First-principles data

Formula  Space group  Method  Field gradient Vzz (Ba) [×10²¹ V/m²]  Field gradient's asymmetry (Ba)  Quadrupole coupling size (Ba) [MHz]  Highest NQR line (Ba) [MHz]  Field gradient Vzz (In) [×10²¹ V/m²]  Field gradient's asymmetry (In)
Ba2InGa7  P-4m2  r2SCAN  4.11  0.09  23.4  11.7  -10.3  0.00